## hexagonal Rh3Sc3Ge2Si (#189)
PBEsol+DMFT results
largest screened d-shell local moment in the paramagnetic phase: 0.058 Bohr magnetons
maximum equal-time d-shell moment: 1.203 Bohr magnetons
quasiparticle mass enhancement: 1.057

## tetragonal InRuSc2 (#123)
PBEsol results
density of states N(E) averaged over approximately EF ± 0.2 eV: 0.362 states/eV per atom